First-principles data

Compound; Symmetry; Case; Theory; Result
monoclinic Cu2SiSe3; Cc, No. 9; temperature: 600, bands: hse06, carriers: holes, doping: 19; AMSET without the carriers' screening of phonons (r²SCAN's bands fitted to HSE06's, with spin-orbit coupling); "hole mobility at 600 K (AMSET) 53 cm² V⁻¹ s⁻¹; AMSET hole mobility along the second-best axis at 600 K 24 cm² V⁻¹ s⁻¹; ratio of POP to total scattering rate for holes in the pristine crystal at T = 600 K 90 %; inverse hole lifetime due to polar phonons in the impurity-free crystal at 600 K 44.1 per ps; AMSET carrier mobility at a p-type doping level of 10¹⁹ cm⁻³ and T = 600 K 34 cm² V⁻¹ s⁻¹; electrical conductivity σ computed with AMSET for 10¹⁹ cm⁻³ hole doping at 600 K 55 S/cm"
tetragonal Rb2HgSnTe4; I-42m, No. 121; -; AMSET without the carriers' screening of phonons (r²SCAN's bands fitted to HSE06's, with spin-orbit coupling); "hole mobility at 600 K (AMSET) 5 cm² V⁻¹ s⁻¹; p-type PF_max (AMSET, 600 K) 5.6 μW/(cm K²); p-type Seebeck coefficient S (10¹⁹ cm⁻³, 600 K, AMSET) 428 uV/K; ZT_max (p-type, T = 600 K, κph assumed) 0.28; AMSET hole mobility along the second-best axis at 600 K 5 cm² V⁻¹ s⁻¹; inverse hole lifetime due to polar phonons in the impurity-free crystal at 600 K 266.3 per ps"
triclinic Ag2HgSnTeS3; P1, No. 1; temperature: 600, bands: hse06, carriers: holes, doping: 19; AMSET without the carriers' screening of phonons (r²SCAN's bands fitted to HSE06's, with spin-orbit coupling); "hole mobility at 600 K (AMSET) 6 cm² V⁻¹ s⁻¹; AMSET hole mobility along the second-best axis at 600 K 6 cm² V⁻¹ s⁻¹; ratio of POP to total scattering rate for holes in the pristine crystal at T = 600 K 91 %; inverse hole lifetime due to polar phonons in the impurity-free crystal at 600 K 222.9 per ps; AMSET carrier mobility at a p-type doping level of 10¹⁹ cm⁻³ and T = 600 K 6 cm² V⁻¹ s⁻¹; electrical conductivity σ computed with AMSET for 10¹⁹ cm⁻³ hole doping at 600 K 9 S/cm"
Zn5Se4S; R3m; -; AMSET without the carriers' screening of phonons (r²SCAN's bands fitted to HSE06's, with spin-orbit coupling); "hole mobility at 600 K (AMSET) 14 cm² V⁻¹ s⁻¹; p-type PF_max (AMSET, 600 K) 6.7 μW/(cm K²); p-type Seebeck coefficient S (10¹⁹ cm⁻³, 600 K, AMSET) 351 uV/K; ZT_max (p-type, T = 600 K, κph assumed) 0.24; AMSET hole mobility along the second-best axis at 600 K 20 cm² V⁻¹ s⁻¹; inverse hole lifetime due to polar phonons in the impurity-free crystal at 600 K 138.3 per ps"
ZnInSbTe; R3m; -; AMSET without the carriers' screening of phonons (r²SCAN's bands fitted to HSE06's, with spin-orbit coupling); "hole mobility at 600 K (AMSET) 137 cm² V⁻¹ s⁻¹; p-type PF_max (AMSET, 600 K) 13.2 μW/(cm K²); p-type Seebeck coefficient S (10¹⁹ cm⁻³, 600 K, AMSET) 245 uV/K; ZT_max (p-type, T = 600 K, κph assumed) 0.44; AMSET hole mobility along the second-best axis at 600 K 193 cm² V⁻¹ s⁻¹; inverse hole lifetime due to polar phonons in the impurity-free crystal at 600 K 42.4 per ps"
tetragonal Ga4GeSb2Se; I-42m, No. 121; -; AMSET without the carriers' screening of phonons (r²SCAN's bands fitted to HSE06's, with spin-orbit coupling); "hole mobility at 600 K (AMSET) 131 cm² V⁻¹ s⁻¹; p-type PF_max (AMSET, 600 K) 34.4 μW/(cm K²); p-type Seebeck coefficient S (10¹⁹ cm⁻³, 600 K, AMSET) 338 uV/K; ZT_max (p-type, T = 600 K, κph assumed) 1.04; AMSET hole mobility along the second-best axis at 600 K 129 cm² V⁻¹ s⁻¹; inverse hole lifetime due to polar phonons in the impurity-free crystal at 600 K 27.1 per ps"
stannite CuZn2GaSe4; -; temperature: 600, bands: hse06, carriers: holes, doping: 19; AMSET without the carriers' screening of phonons (r²SCAN's bands fitted to HSE06's, without spin-orbit coupling); "hole mobility at 600 K (AMSET) 18 cm² V⁻¹ s⁻¹; AMSET hole mobility along the second-best axis at 600 K 18 cm² V⁻¹ s⁻¹; ratio of POP to total scattering rate for holes in the pristine crystal at T = 600 K 96 %; inverse hole lifetime due to polar phonons in the impurity-free crystal at 600 K 128.1 per ps; AMSET carrier mobility at a p-type doping level of 10¹⁹ cm⁻³ and T = 600 K 14 cm² V⁻¹ s⁻¹; electrical conductivity σ computed with AMSET for 10¹⁹ cm⁻³ hole doping at 600 K 23 S/cm"
tetragonal CuHg2AlS4; I-4, No. 82; -; AMSET without the carriers' screening of phonons (r²SCAN's bands fitted to HSE06's, with spin-orbit coupling); "hole mobility at 600 K (AMSET) 5 cm² V⁻¹ s⁻¹; p-type PF_max (AMSET, 600 K) 12.8 μW/(cm K²); p-type Seebeck coefficient S (10¹⁹ cm⁻³, 600 K, AMSET) 517 uV/K; ZT_max (p-type, T = 600 K, κph assumed) 0.56; AMSET hole mobility along the second-best axis at 600 K 5 cm² V⁻¹ s⁻¹; inverse hole lifetime due to polar phonons in the impurity-free crystal at 600 K 293.1 per ps"
Sc2O2S; P63/mmc; -; AMSET without the carriers' screening of phonons (r²SCAN's bands fitted to HSE06's, with spin-orbit coupling); "hole mobility at 600 K (AMSET) 7 cm² V⁻¹ s⁻¹; p-type PF_max (AMSET, 600 K) 7.7 μW/(cm K²); p-type Seebeck coefficient S (10¹⁹ cm⁻³, 600 K, AMSET) 429 uV/K; ZT_max (p-type, T = 600 K, κph assumed) 0.33; AMSET hole mobility along the second-best axis at 600 K 10 cm² V⁻¹ s⁻¹; inverse hole lifetime due to polar phonons in the impurity-free crystal at 600 K 232.6 per ps"
tetragonal CuIn5Te8; P-42m, No. 111; -; AMSET without the carriers' screening of phonons (r²SCAN's bands fitted to HSE06's, with spin-orbit coupling); "hole mobility at 600 K (AMSET) 31 cm² V⁻¹ s⁻¹; p-type PF_max (AMSET, 600 K) 7.8 μW/(cm K²); p-type Seebeck coefficient S (10¹⁹ cm⁻³, 600 K, AMSET) 307 uV/K; ZT_max (p-type, T = 600 K, κph assumed) 0.29; AMSET hole mobility along the second-best axis at 600 K 37 cm² V⁻¹ s⁻¹; inverse hole lifetime due to polar phonons in the impurity-free crystal at 600 K 90.9 per ps"
wurtzite-stannite Cu2CdSiS4; -; -; AMSET without the carriers' screening of phonons (r²SCAN's bands fitted to HSE06's, with spin-orbit coupling); "hole mobility at 600 K (AMSET) 7 cm² V⁻¹ s⁻¹; p-type PF_max (AMSET, 600 K) 10.5 μW/(cm K²); p-type Seebeck coefficient S (10¹⁹ cm⁻³, 600 K, AMSET) 458 uV/K; ZT_max (p-type, T = 600 K, κph assumed) 0.40; AMSET hole mobility along the second-best axis at 600 K 5 cm² V⁻¹ s⁻¹; inverse hole lifetime due to polar phonons in the impurity-free crystal at 600 K 179.3 per ps"
monoclinic Sn2SiS6; C2/c, No. 15; -; AMSET without the carriers' screening of phonons (r²SCAN's bands fitted to HSE06's, with spin-orbit coupling); "hole mobility at 600 K (AMSET) 1 cm² V⁻¹ s⁻¹; p-type PF_max (AMSET, 600 K) 1.8 μW/(cm K²); p-type Seebeck coefficient S (10¹⁹ cm⁻³, 600 K, AMSET) 474 uV/K; ZT_max (p-type, T = 600 K, κph assumed) 0.10; AMSET hole mobility along the second-best axis at 600 K 2 cm² V⁻¹ s⁻¹; inverse hole lifetime due to polar phonons in the impurity-free crystal at 600 K 504.8 per ps"